Calculations on a free-standing 2D crystal of TaSnTe4 with PBEsol (remark: doubtful) yield an electronic density of states near the Fermi level (within about 0.2 eV) of 0.282 states/eV per atom.
Calculations on CuPt-ordered Ga0.5Al0.5As (at 1.5 GPa) with LDA yield a volume per atom of 22 Å^3/atom.
Calculations on rock-salt LiBr in Fm-3m with PBEsol yield a static dielectric constant κ of 13. Experimentally, LiBr (Fm-3m) has a static permittivity of 13.2 (table mostly at 300 K).
Calculations on orthorhombic HfGeO4 in Pmmn with PBEsol (remark: doubtful) yield a relative permittivity εr (electronic contribution, averaged over directions) of 5.660 and a n_avg (long-wavelength limit, mean over directions) of 2.379.